DFT results

crystal, system, functional, remark, result
non-crystalline GeO2, "reaction Ge-O + H2 → Ge-H + H-O of one molecule with one Ge-O bond, post-reaction structure for a 1.76 Å scissile bond chosen as representative, where the attacked germanium had 4 O ligands and the leaving oxygen bound 2 Ge at 126° to the bond", r²SCAN+rVV10, a learned potential made the glass; reducing the cations instead may be far more favourable, Bader charge on the attacked Ge atom 2.14 e; atoms-in-molecules (AIM) net charge of the leaving oxygen -1.23 e; Bader charge on the attacking H atom of the molecule -0.26 e; Bader charge of the transferred hydrogen 0.65 e
non-crystalline GeS2, "reaction Ge-S + H2O → Ge-OH + H-S of one molecule with one Ge-S bond, post-reaction structure for a 2.26 Å scissile bond chosen as representative, where the attacked germanium had 4 S ligands and the leaving sulfur bound 2 Ge at 82° to the bond", r²SCAN+rVV10, a learned potential made the glass, Bader charge on the attacked Ge atom 1.65 e; atoms-in-molecules (AIM) net charge of the leaving sulfur -0.40 e; net Bader charge on the reacting molecule's O -1.26 e; Bader charge of the transferred hydrogen 0.10 e